Computed values

Formula & Case & Method & Remark & Result \\
\hline
unpassivated InP(110) surface & etch step *PH2 + *PH → *P + PH3(g) (PH3 forming from PH2 and a neighbouring PH; once the site has reacted with 3 HCl), cell area 1.47 nm² & r²SCAN+rVV10 & not checked against measurements; a higher saddle may lie on the way; the initial surface may have a lower form; the reference surface relaxed to a lower form; the saddle covers only a later part of the step & forward activation energy, relative to the initial state (IS) 0.51 eV \\
α-cristobalite SiO$_2$(101) surface with 4.9 single silanols/nm² & etch step (*CH2)Si(CH3)3 + HF(g) + H2O(g) → *CH3 + H2O(g) + SiF(CH3)3(g) (HF breaking the last Si-C back bond, with H2O as the proton's relay), in-plane cell area of 1.63 nm² & HSE06-D3(BJ)//r²SCAN+rVV10 with a ωB97M-V cluster correction & r2SCAN+rVV10 missed its lab check on barriers & E$_{act}$ (adsorbed reactants → TS) 1.73 eV; E(TS) − E(separated reactants) 0.43 eV; E$_a$,rev (from adsorbed products) 2.47 eV; effective barrier (largest energy rise from an earlier to a later state along the pathway, including desorption) 1.73 eV \\
a-Al$_2$O$_3$ with a surface fluorine concentration of 7.2 at./nm² & etch step *AlF2 + *O + HF(g) + H2O(g) → *AlF2-F + *O-H + H2O(g), where F is shared with Al (HF splitting its H-F bond over AlF2 and O, with H2O as the proton's relay), Al site with initial bonds d(Al–F) = 1.65 and 1.72 Å, d(Al–O) = 1.79 and 1.82 Å, A$_{cell}$ = 1.11 nm² & r²SCAN+rVV10 & not checked against measurements; a higher saddle may lie on the way; one patch of a glass that a learned potential made; one site of one small amorphous model; other bonds change too; the barrier may be largely the molecule's release from another site; the molecule first splits at other atoms; the saddle covers only a later part of the step; the surface is metastable, as it has a lower form & E$_{act}$ (adsorbed reactants → TS) 0.57 eV; E(TS) − E(separated reactants) -1.71 eV \\
β-Si$_3$N$_4$(0001) with NH$_2$ at 6.0 × 10¹⁴ cm⁻² and NH at 6.0 × 10¹⁴ cm⁻² & reaction Si-N-H* + BCl3 → Si-N-BCl2* + HCl (next cycle's ligand exchange; following N-H* + SiCl4 → N-SiCl3* + HCl and then N-SiCl3* + NH3 → N-SiCl2(NH2)* + HCl and then N-SiCl2(NH2)* + NH3 → N-SiCl(NH2)2* + HCl and then N-SiCl(NH2)2* + NH3 → N-Si(NH2)3* + HCl; the grafted Si is bonded to one NH of the surface), simulation cell of area 1.50 nm² & HSE06-D3(BJ)//r²SCAN+rVV10 & r2SCAN+rVV10 missed its lab check on barriers & E$_{act}$ (adsorbed reactants → TS) 1.04 eV; ΔE‡ relative to separated reactants -0.82 eV; activation barrier for the reverse reaction, starting from the adsorbed products 0.15 eV; effective barrier with desorption included (largest climb from any state to a later one along the reaction path) 1.18 eV \\
amorphous Si$_2$N$_2$O with NH$_2$, OH and NH surface densities of 1.7, 3.4 and 3.4 nm⁻², respectively & etch step (*N)(*O)2Si(NH2) + HF(g) + HF(g) → (*N)(*O)2SiF + HF(g) + NH3(g) (HF replacing NH2, with a second HF as the proton's relay), Si site with initial bond lengths Si-O 1.63, 1.64 Å and Si-N 1.71, 1.72 Å, breaking the 1.71 Å bond, 1.18 nm² cell & r²SCAN+rVV10 & this method missed its lab check on barriers; a higher saddle may lie on the way; its edge-sharing tetrahedra may be unusually reactive; one patch of a glass that a learned potential made; one site of one small amorphous model; the saddle covers only a later part of the step; the surface is metastable, as it has a lower form & E$_{act}$ (adsorbed reactants → TS) 0.38 eV; E(TS) − E(separated reactants) -1.44 eV; effective barrier (largest energy rise from an earlier to a later state along the pathway, including desorption) 1.15 eV \\
clean (111) surface of Cu & reaction AlMe2(OiPr) → AlMe(OiPr)* + Me* (dissociative adsorption), surface supercell of 0.88 nm² & RPBE//r²SCAN+rVV10 & r2SCAN+rVV10 missed its lab check on barriers & barrier height referenced to the adsorbed state 0.48 eV; apparent activation energy (TS relative to the separated reactants) 0.83 eV; E$_a$,rev 0.23 eV; maximum uphill energy along the reaction pathway, from any state to any later one 0.83 eV \\
H-covered Si(110) with one adatom bound to each topmost Si & etch step (*Si)(*SiH)2Si• + XeF2(g) → (*Si)(*SiH)2SiF + XeF(g) (the dangling bond taking F from XeF2), in-plane cell area of 1.25 nm² & RPBE//r²SCAN+rVV10 & r2SCAN+rVV10 missed its lab check on barriers; a barrierless path may exist; semilocal DFT tends to lower or remove radicals' barriers & E$_{act}$ (adsorbed reactants → TS) 0.10 eV; E(TS) − E(separated reactants) 0.23 eV \\
dimer-reconstructed Ge(100)-(2×1) surface with each dimer atom capped by one Br & etch step (*Ge)2(*GeBr)GeBr + Br(g) → Ge-Br-Ge, with the radical bridging the two atoms whose bond has parted (Br• breaking the Ge-Ge dimer bond), cell area 1.28 nm² & rev-vdW-DF2//r²SCAN+rVV10 & r2SCAN+rVV10 missed its lab check on barriers; a barrierless path may exist; semilocal DFT tends to lower or remove radicals' barriers; the saddle may be that of another motion & forward activation energy, relative to the initial state (IS) 0.10 eV; reverse barrier from an intermediate 0.64 eV; effective activation energy E$_a$,eff (largest uphill climb from any state to a later one) 0.10 eV \\
hydroxylated rutile SnO$_2$ (110) surface with terminal and bridging OH densities of 4.7 and 4.7 nm⁻² respectively & reaction O-Sn(iPr)(NMe2)2* + H2O → O-Sn(iPr)(NMe2)(OH)* + HNMe2 (co-reactant's ligand exchange; following O-H* + Sn(iPr)(NMe2)3 → O-Sn(iPr)(NMe2)2* + HNMe2; the grafted Sn is bonded to one O of the surface), surface supercell of 1.29 nm² & r²SCAN+rVV10 & this method missed its lab check on barriers; a lower path may exist; sensitive to the slab's thickness & barrier height referenced to the adsorbed state 0.38 eV; apparent activation energy (TS relative to the separated reactants) -0.32 eV \\
TiSi$_2$O$_6$ in the amorphous state & reaction Si-O + NH3 → Si-NH2 + H-O of one molecule with one Si-O bond, at one 1.64 Å bond between the attacked Si (bonded to 4 O) and the leaving O (bonded to 1 Si and 1 Ti, bond angle 140°), selected for its low transition state & r²SCAN on r²SCAN+rVV10 geometries & barely checked against measurements; a learned potential made the glass; other bonds change too; probably about 0.2 eV too low, to judge by coupled cluster on molecules; the search is unsure in glasses with a metal; includes the molecule's move from another atom, where it may react more easily & activation energy relative to the molecule's lowest-energy state next to the bond 1.05 eV \\
(2×2)-reconstructed GaAs(100) surface with singly H-capped As dimers & etch step *AsH + HI(g) → I (on 2 Ga) + *AsH-H (HI splitting its H-I bond), cell area 1.28 nm² & r²SCAN+rVV10 & not checked against measurements & E(TS) − E(adsorbed state) 0.64 eV; energy of the transition state relative to the isolated reactants 0.25 eV; reverse reaction barrier 1.20 eV; effective activation energy E$_a$,eff (largest uphill climb from any state to a later one) 0.64 eV \\
hexagonal La$_2$O$_3$(0001) hydroxylated to 10.0 OH/nm² & reaction O-Ta(NMe2)4* + H2O → O-Ta(NMe2)3(OH)* + HNMe2 (co-reactant's ligand exchange; following O-H* + Ta(NMe2)5 → O-Ta(NMe2)4* + HNMe2; the grafted Ta is bonded to one O of the surface), surface supercell of 1.20 nm² & rev-vdW-DF2//r²SCAN+rVV10 & r2SCAN+rVV10 missed its lab check on barriers; a higher saddle may lie on the way; the barrier may be largely the molecule's release from another site & barrier height referenced to the adsorbed state 0.86 eV; apparent activation energy (TS relative to the separated reactants) 0.08 eV; E$_a$,rev (from adsorbed products) 1.01 eV \\
otherwise H-covered AlN(0001) surface & reaction H2O(g) + C2H5* → OH* + C2H6(g) (exchange with a surface group; the molecule's H atom bonds to the surface group's C atom, and the rest of the molecule stays on the surface) at a surface Al atom, H on three top atoms in four, a neighbouring Al bears H, 1.00 nm² cell & HSE06-D3(BJ)//r²SCAN+rVV10 & not checked against measurements; the surface rearranged as it relaxed & E$_{act}$ (adsorbed reactants → TS) 1.12 eV; ΔE‡ relative to separated reactants -0.96 eV; activation barrier for the reverse reaction, starting from the adsorbed products 1.23 eV \\
Zn$_2$SiO$_4$ in the amorphous state & reaction Si-O + NH3 → Si-NH2 + H-O of one molecule with one Si-O bond, single site chosen for a low-energy product: bond length 1.65 Å, Si under attack bound to 4 O, departing O bound to 1 Si and 2 Zn with angles of 119° and 123° to that bond & r²SCAN on r²SCAN+rVV10 geometries & barely checked against measurements; a learned potential made the glass; other bonds change too; probably about 0.2 eV too low, to judge by coupled cluster on molecules; the search is unsure in glasses with a metal; includes the molecule's move from another atom, where it may react more easily & activation energy relative to the molecule's lowest-energy state next to the bond 0.35 eV \\
CaF$_2$(111) facet & ligand transfer F* + TiCl4 → Cl* + TiFCl3, which hands Cl to a top Ca atom (originally bonded to 7 F), cell area 1.52 nm² & RPBE//r²SCAN+rVV10 & r2SCAN+rVV10 missed its lab check on barriers; a higher saddle may lie on the way & E(TS) − E(adsorbed state) 1.03 eV; energy of the transition state relative to the isolated reactants 1.17 eV; reverse activation barrier relative to the adsorbed products 1.24 eV \\
fivefold site on the (100) surface of ScF$_3$ & ligand transfer F* + TiCl4 → Cl* + TiFCl3, which hands Cl to a top Sc atom (originally bonded to 5 F; already with 2 Cl in place of as many F), cell area 1.62 nm² & RPBE//r²SCAN+rVV10 & r2SCAN+rVV10 missed its lab check on barriers; a higher saddle may lie on the way; a lower path may exist; other bonds change too; the saddle covers only part of the step & E(TS) − E(adsorbed state) 0.23 eV; energy of the transition state relative to the isolated reactants 0.30 eV; reverse activation barrier relative to the adsorbed products 0.04 eV; overall activation energy with desorption included, taken as the largest climb from any state to a later one 0.30 eV \\
otherwise clean (110)-oriented GaAs surface & reaction H* + H* → H2(g) (recombinative desorption) at two bonded surface atoms (In-H and As-H), surface supercell of 1.35 nm² & HSE06-D3(BJ)//r²SCAN+rVV10 & r2SCAN+rVV10 missed its lab check on barriers; a higher saddle may lie on the way & activation energy 1.51 eV; E$_a$,rev (from adsorbed products) 1.59 eV \\
clean InP(110) & reaction Bi (adatom) + P (top layer) → Bi (top layer) + P (adatom) (an adatom's exchange into the top layer), 1.47 nm² cell & HSE06-D3(BJ)//r²SCAN+rVV10 & not checked against measurements & activation energy 1.20 eV; reverse barrier from an intermediate 0.48 eV \\
amorphous GeO2 & reaction Ge-O + CH3OH → Ge-OCH3 + H-O of one molecule with one Ge-O bond, at the bond with the lowest transition state found & rev-vdW-DF2 on r²SCAN+rVV10 geometries & barely checked against measurements; a learned potential made the glass; probably about 0.2 eV too low, to judge by coupled cluster on molecules; the attacked bond doesn't fully break & activation energy relative to the molecule's lowest-energy state next to the bond 0.47 eV \\
uncovered amorphous HfO$_2$ surface & ligand transfer O* + CF4 → O-CF3* + F*, which hands F to a top Hf atom (originally bonded to 5 O), cell area 1.19 nm² & ωB97M-V//r²SCAN+rVV10 & not checked against measurements; a lower path may exist; one patch of a glass that a learned potential made & E(TS) − E(adsorbed state) 1.87 eV; energy of the transition state relative to the isolated reactants 1.39 eV; reverse reaction barrier 3.54 eV; effective activation energy E$_a$,eff (largest uphill climb from any state to a later one) 1.87 eV \\
fluorinated anatase TiO2(101), with 5.2 terminal F and 5.2 bridging F per nm² & etch step *TiF2 + HF(g) → *TiF2-F + H (on 1 O) (HF splitting its H-F bond), 1.16 nm² cell & HSE06-D3(BJ)//r²SCAN+rVV10 & not checked against measurements & E$_{act}$ (adsorbed reactants → TS) 1.34 eV; E(TS) − E(separated reactants) 1.13 eV; E$_a$,rev 0.43 eV \\
otherwise hydrogen-covered germanium (001)-(2×1) surface & reaction H* + Cl* → HCl(g) (recombinative desorption) at neighbouring atoms of two dimers in one row (Ge-H and Sn-Cl), surface supercell of 2.56 nm² & HSE06-D3(BJ)//r²SCAN+rVV10 with a ωB97M-V cluster correction & r2SCAN+rVV10 missed its lab check on barriers; no saddle was found & activation energy 2.25 eV \\
LiF(100) facet & ligand transfer F* + Ga(CH3)3 → CH3* + GaF(CH3)2, which hands CH3 to a top Li atom (originally bonded to 5 F), cell area 1.18 nm² & rev-vdW-DF2//r²SCAN+rVV10 & r2SCAN+rVV10 missed its lab check on barriers; no saddle was found; the ligand ends on another atom & E(TS) − E(adsorbed state) 2.77 eV \\
InAs(110) (clean surface) & etch step HCl(g) → Cl (on 1 In) + H (on 1 As) (HCl splitting its H-Cl bond, starting over In and As), in-plane cell area of 1.57 nm² & rev-vdW-DF2//r²SCAN+rVV10 & not checked against measurements & E$_{act}$ (adsorbed reactants → TS) 0.01 eV; E(TS) − E(separated reactants) -0.49 eV; E$_a$,rev 0.43 eV \\
LaF3(0001) & ligand transfer F* + TiCl4 → Cl* + TiFCl3, which hands Cl to a top La atom (originally bonded to 9 F; already with 2 Cl in place of as many F), 1.33 nm² cell & ωB97M-V//r²SCAN+rVV10 & r2SCAN+rVV10 missed its lab check on barriers; a higher saddle may lie on the way; other bonds change too & E(TS) − E(adsorbed state) 0.26 eV; energy of the transition state relative to the isolated reactants -1.04 eV; reverse activation barrier relative to the adsorbed products 0.71 eV; overall activation energy with desorption included, taken as the largest climb from any state to a later one 1.40 eV \\
amorphous SiBCN with 8% H (modelled as Si28B24N54C8H10) & reaction B-C + HBr → B-Br + H-C of one molecule with one B-C bond, at the bond with the lowest transition state found & PBE0-D3(BJ) on r²SCAN+rVV10 geometries & barely checked against measurements; the glass is a bond-switching model; this glass's gap and easiest reactions may be those of defects; probably about 0.2 eV too low, to judge by coupled cluster on molecules; the molecule may have easier ways to react & activation energy relative to the molecule's lowest-energy state next to the bond 2.03 eV \\
clean (110) surface of Ta & reaction AlMe2(OiPr) → AlMe(OiPr)* + Me* (dissociative adsorption), surface supercell of 1.23 nm² & rev-vdW-DF2//r²SCAN+rVV10 & r2SCAN+rVV10 missed its lab check on barriers; a barrierless path may exist; a lower path may exist; the saddle may be that of another motion & barrier height referenced to the adsorbed state 0.08 eV; apparent activation energy (TS relative to the separated reactants) -2.44 eV; E$_a$,rev 0.67 eV \\
clean (111) surface of Al & reaction N2H4 → NHNH2* + H* (dissociative adsorption), surface supercell of 1.10 nm² & rev-vdW-DF2//r²SCAN+rVV10 & r2SCAN+rVV10 missed its lab check on barriers & barrier height referenced to the adsorbed state 0.90 eV; apparent activation energy (TS relative to the separated reactants) 0.05 eV; E$_a$,rev 1.23 eV \\
hydroxylated monoclinic ZrO$_2$($\bar{1}$11) with 2.3 singly coordinated (terminal) OH, 2.3 bridging OH and 2.3 H$_2$O per nm² & reaction O-H* + ZnEt2 → O-ZnEt* + C2H6 (first ligand exchange), surface supercell of 1.33 nm² & rev-vdW-DF2//r²SCAN+rVV10 & r2SCAN+rVV10 missed its lab check on barriers; other bonds change too & barrier height referenced to the adsorbed state 0.48 eV; apparent activation energy (TS relative to the separated reactants) -0.08 eV; E$_a$,rev (from adsorbed products) 1.20 eV; overall reaction barrier, maximum energy rise from any state to a subsequent state, including product desorption 0.48 eV \\
hydroxylated wurtzite ZnO(10-10), with 3.0 terminal OH, 3.0 bridging OH and 3.0 H2O per nm² & reaction O-H* + MgCp2 → O-Mg(C5H5)* + CpH (first ligand exchange), 1.34 nm² cell & HSE06-D3(BJ)//r²SCAN+rVV10 & r2SCAN+rVV10 missed its lab check on barriers; a higher saddle may lie on the way; other bonds change too & barrier height referenced to the adsorbed state 0.53 eV; apparent activation energy (TS relative to the separated reactants) -0.89 eV; E$_a$,rev (from adsorbed products) 0.84 eV; overall reaction barrier, maximum energy rise from any state to a subsequent state, including product desorption 0.64 eV \\
otherwise H-covered InN(0001) & reaction SiH2Cl2(g) + NH2* → NH(SiH2Cl)* + HCl(g) (exchange with a surface group; the two bonds swap partners) at a surface In atom, H on three top atoms in four, a neighbouring In bears H, 1.30 nm² cell & RPBE//r²SCAN+rVV10 & not checked against measurements; a higher saddle may lie on the way; the saddle may be that of another motion; the surface rearranged as it relaxed & activation energy referenced to an intermediate 1.62 eV; apparent activation energy (TS relative to the separated reactants) 0.65 eV; reverse barrier from an intermediate 1.48 eV; overall reaction barrier, maximum energy rise from any state to a subsequent state, including product desorption 1.62 eV \\
LaCl$_3$(10$\bar{1}$0) facet & ligand transfer Cl* + Hacac → acac* + HCl, which hands acac to a top La atom (originally bonded to 8 Cl), cell area 1.96 nm² & HSE06-D3(BJ)//r²SCAN+rVV10 & r2SCAN+rVV10 missed its lab check on barriers; a lower path may exist & E(TS) − E(adsorbed state) 0.86 eV; energy of the transition state relative to the isolated reactants -0.48 eV; reverse activation barrier relative to the adsorbed products 0.08 eV; overall activation energy with desorption included, taken as the largest climb from any state to a later one 1.09 eV \\